Simulation summary

the reaction Al(CH3)3I* → Al(CH3)2I* + CH3* on Al/Cu-terminated θ-CuAl2(101) was studied in r²SCAN+rVV10//rev-vdW-DF2 (remark: the same calculation in rev-vdW-DF2 missed its lab check), where its forward barrier E$_a$,fwd, referenced to the adsorbed reactant equals 0.93 eV. Within rev-vdW-DF2//r²SCAN+rVV10, CF$_2$ adsorbed on GaN(10$\bar{1}$0) carrying a single OH on every top-layer Ga and a single H on every top-layer N (adsorbed as the whole molecule, 1.01 per square nanometre) (remark: not checked against measurements; at best metastable, as a reacted form is lower in r2SCAN+rVV10; a bond of the surface opens) is found to have an adsorption energy E$_{ads}$ (negative = exothermic) of -0.97 eV. Within PBE0-D3(BJ)/SMD//B3LYP-D4, the aqueous reaction GeF$_3$-OSi(OH)$_3$ + HF (Ge–O cleavage, Ge silicate cluster model) (3 added explicit waters, c(etchant) = 1 mol/L, along the associative path) (remark: this method missed its lab check; the change with temperature is unreliable) is found to have a lg(k/s⁻¹) per bond from Eyring theory at 80 °C and c(etchant) = 1 mol/L of 7.0. 2H-WS$_2$ (space group P63/mmc) with C replacing 2.08% of the S atoms (7.7×10²⁰ cm⁻³) (periodically doped bulk layered solid, neutral dopants, cell held at the pristine r2SCAN+rVV10 size and shape, no spin-orbit interaction) was studied in TASK on r²SCAN+rVV10 geometries (remark: not checked against measurements; the valence band edge is ill-defined), where its computed mean energy of the in-gap impurity band above the valence band maximum equals 0.44 eV, its computed minimum energy E$_{min}$ of the impurity-derived gap states (vs. VBM) equals 0.39 eV, its computed top of the impurity band in the band gap, measured from the valence band maximum equals 0.54 eV, its occupied fraction of the impurity-derived gap states equals 0.0 %, its C-projected weight of the in-gap impurity band equals 20 % and its proportion of the impurity-induced gap states on the carbon atom's nearest neighbours equals 12 %. the aqueous cleavage of the Ga-O bond of Ga(OH)2(H2O)-OZn(OH)(H2O)2 (a cluster model of an oxide of In, Ga, Zn or Sn, such as IGZO or ITO) by HCl (3 further explicit waters, etchant at 1 mol/L, its parts already together, a path on which the metal first binds the new group) was studied in B3LYP-D4/C-PCM (remark: this method missed its lab check; the metal has fewer neighbors than in many solids, so may react far more easily than its film; the metal may hold too few waters; ωB97M-V's barriers on metals are below measured ones; forms with a further bridge, which can be much lower, were left out), where its ΔG(lower → upper point) at T = 25 °C using the barrier-determining pair from ωB97M-V equals 47.8 kJ mol⁻¹. the ligand-exchange equilibrium [MoO(OH)$_3$(H$_2$O)] + C$_5$H$_8$O$_2$ ⇌ [MoO(C$_5$H$_7$O$_2$)(OH)$_2$(H$_2$O)] + H$_2$O in water (ligand, in any protonation state: acetylacetonate) was studied in PBE0-D3(BJ)/SMD//B3LYP-D4 with no outer waters (remark: not checked against measurements, and ωB97M-V/SMD's mean absolute error on binding constants is 9.3 log units), where its common logarithm of the reaction equilibrium constant at 25 °C equals 5.7. Mg at the Hf position in polar orthorhombic HfO$_2$ (Pca2$_1$) (total spin moment of 1 μB in the +1 charge state and 0 μB in the 0 charge state, with a metastable structure in the 0 charge state) was studied in HSE06 (remark: the same atoms are lower as another defect; from an extrapolated curve; such barriers missed their lab check, and real ones can be far lower), where its classical thermal barrier for hole capture from the 1D configuration-coordinate model, starting charge state 0 equals 0.02 eV and its E$_b$ (Marcus), hole capture, q = 0 equals 0.03 eV. The reaction O-H* + O-Sn(iPr)(NMe2)2* → (O)2Sn(iPr)(NMe2)* + HNMe2 (later ligand exchange; following O-H* + Sn(iPr)(NMe2)3 → O-Sn(iPr)(NMe2)2* + HNMe2; the grafted Sn is bonded to one O of the surface) on amorphous SiO2 with 4.1 OH per nm² (1.45 nm² cell) was studied in RPBE//r²SCAN+rVV10 (remark: not checked against measurements; may be largely strain; one patch of a glass that a learned potential made), where its E(separated products) − E(initial state) equals -0.08 eV, its reaction energy to the bound products, pre-desorption equals 0.23 eV and its energy cost of releasing the product molecule from the surface into the gas phase equals -0.31 eV. the hydrolytic splitting of the SiF$_3$-OB(OH)$_2$ cluster (borosilicate glass model) at its Si-O linkage by H$_3$O⁺ in acidic aqueous solution (3 added explicit waters, c(etchant) = 1 mol/L, along the associative path) was studied in LC-ωPBE-D3(BJ)/SMD//B3LYP-D4 (remark: this method missed its lab check; probably too high, as the hydronium must stay beside the bond), where its Gibbs free energy of the reactant complex relative to the separated reactants at 25 °C equals 44.7 kJ mol⁻¹, its ΔG‡(TS2, H transfer) measured from the separated reactants at 25 °C equals 57.0 kJ mol⁻¹ and its Gibbs free energy of TS3 (H transfer) relative to the separated reactants at 25 °C equals 57.5 kJ mol⁻¹. Within DD-PBE0 on r²SCAN geometries, interstitial Ir in Si-rich a-SiN:H (13 at.% H) (E$_F$ at midgap) (remark: not checked against measurements; the glass is a bond-switching model; no lower charge was tried) is found to have a preferred charge state of -1 e. Ru(acac)3 adsorbed on Ru(0001) precovered with 15.7 Si per nm² (1.59 nm² cell, acac: acetylacetonate) was studied in r²SCAN+rVV10//rev-vdW-DF2 (remark: the same calculation in rev-vdW-DF2 missed its lab check on clean surfaces; the search may have missed a lower arrangement of the layer), where its E$_{ads}$ (negative if bound) equals -1.35 eV and its E$_{ads}$ − E$_{ads}$(clean surface), positive if weaker equals 2.45 eV. Within CCSD(T)//ωB97X-D3(BJ), the gas-phase dissociative ionization e⁻ + BMe(NMe2)2 → B(NMe2)2⁺ + CH3 + 2 e⁻ (remark: not checked against measurements) is found to have a minimum energy thermochemically required for the reaction at 0 K of 9.20 eV. the reaction NiCp(NO)* → Ni(cyclo[CCHCHCHCH])(NO)* + H* on Si-terminated NiSi2(111) precovered with 7.8 Cl per nm² (1.15 nm² cell) was studied in rev-vdW-DF2 (remark: this method missed its lab check on clean surfaces' barriers; an adsorbed state may be short-lived; the surface itself rearranges; the layer rearranges into a higher form than its reference, and a lower one may exist), where its forward barrier E$_a$,fwd, referenced to the adsorbed reactant equals 2.28 eV. a single Nb atom adsorbed at an A-type, square-microfaceted step of Pt(111) was studied in transition-state theory on RPBE with PBEsol's prefactor (remark: the same calculation in r2SCAN+rVV10 missed its lab check on barriers; the adatom is metastable, as it's lower once it enters or rearranges the surface), where its intralayer hop rate per path on the terrace, 25 °C equals 4.1e+10 s⁻¹ and its intralayer hop rate per path on the terrace, 100 °C equals 1e+11 s⁻¹. Within PBEsol, HfO$_2$:Si,Ti (6.25 and 6.25 cat%, respectively) in the monoclinic P21/c phase (zero external stress, random alloy modelled by one Hf$_{28}$Si$_2$Ti$_2$O$_{64}$ SQS) (remark: a more distorted form of the stress-free monoclinic phase is lower) is found to have a one third of the trace of the static dielectric tensor at fixed strain of 20.1, a minimum principal value of the static relative permittivity tensor at fixed strain of 16.5, an intermediate principal component of the static permittivity tensor (clamped) of 20.2 and a largest principal static ε$_r$ at constant strain of 23.5. Hf$_{0.5}$Zr$_{0.5}$O$_2$:Sc (Pca2₁, 12.5% cation-site substitution, 3.12% of O sites vacant for charge balance) (uniform switching through the tetragonal structure, (111) film, ε$_{biax}$ = 0%, one quasirandom Hf$_{14}$Zr$_{14}$Sc$_4$O$_{62}$ cell) was studied in LDA (remark: the same calculation in r2SCAN+rVV10 missed its lab check; real films switch at far lower fields), where its forward intrinsic coercive field (maximum-slope estimate from the switching path) equals 6.6 MV/cm and its intrinsic coercive field from the maximum slope of the switching path, backward equals 5.0 MV/cm.